Task: estimate the PBEsol result for Ba4OP2 [No. 64] (+1% (001) biaxial strain, out-of-plane dimension fixed).
Answer: strain energy 1.731 meV per atom and half-trace of the in-plane stress tensor (compression negative) 0.890 GPa

Task: estimate the HSE06 result for Sc6Al2CO [Fm-3m].
Answer: calculated energy band gap 0.0 eV

Q: What does PBEsol give for Hg3I3P [No. 6]?
A: The bulk modulus K is 17 GPa.

Task: estimate the r²SCAN result for β-HfMo2O8 (+1% isotropic strain within the (001) plane).
Answer: average volume per atom 13 Å3/atom

Q: What does r²SCAN give for O3V5Zr [No. 157]?
A: The lowest optical phonon frequency at Γ (imaginary shown as negative) is 49.60 cm-1.

Q: What does OFR2 give for GaN2Y [No. 10]?
A: The calculated energy band gap is 1.0 eV.

Q: What does PBEsol give for Cl2H4O2Sr [No. 12]?
A: The formation enthalpy is -1.6 eV/atom.
As measured, Cl2H4O2Sr (C2/c) has a formation enthalpy of -1.655 eV/atom (298.15 K).

Task: estimate the CAM-B3LYP result for O2Sn [No. 61] (+1% isotropic strain within the (001) plane) (remark: doubtful: this method may have relaxed the cell to another structure than the given one; without LO-TO splitting).
Answer: highest Γ-point phonon frequency 743 cm-1
Experimentally, unstrained O2Sn (rutile, P42/mnm) has a highest zone-centre phonon of 776 cm⁻¹ (B2g Raman).

Task: estimate the HSE06 result for O8Sc3Y [No. 8] (-0.8% isotropic strain within the (010) plane).
Answer: calculated Eg^dir 5.593 eV

Task: estimate the GAM result for Ca4MgSr [No. 123].
Answer: average volume per atom 40 Å3/atom

Task: estimate the HSE06 result for AuSn [No. 11].
Answer: formation enthalpy -0.1 eV/atom
When AuSn (NiAs type, P63/mmc) is measured, the formation enthalpy is -30.1 kJ/mol (298 K).

Task: estimate the PBEsol result for SrPbTeO6 [P312].
Answer: hole eff. mass (directional harmonic avg.) 4.252 m₀, GH 38.63 GPa, Hill Young's modulus EH 100.8 GPa, elastic stiffness constant C11 186.6 GPa and elastic stiffness constant C12 99.72 GPa